{"compound": "CH3O on Ru(10-15) with 0.6 p-cymene nm⁻² preadsorbed", "system": "1.69 nm² cell, cymene: p-cymene", "method": "rev-vdW-DF2", "remark": "the search may have missed a lower arrangement of the layer", "Bader charge on the adsorbate (net) [e]": -0.51, "ΔΦ_ads [eV]": -0.03, "wavenumber of the stiffest harmonic adsorbate mode [cm⁻¹]": 2964}
{"compound": "amorphous In-Zn oxide (In:Zn = 1:1)", "system": "O atom (neighbours Zn at 2.11 Å (which has 4 O), In at 2.14 Å (6 O), In at 2.23 Å (5 O), In at 2.26 Å (5 O)), defect-free, quenched sample 7", "method": "r2SCAN", "remark": "not checked against measurements; a learned potential made the glass", "ΔE_B(O 1s, initial state) with respect to the pristine-film O average [eV]": 0.43}